Computed values

B2 TiRu (space group No. 221) by r²SCAN → calculated bandgap 0.0 eV; vs measured: band gap = 0 eV (B2, a metal, no gap)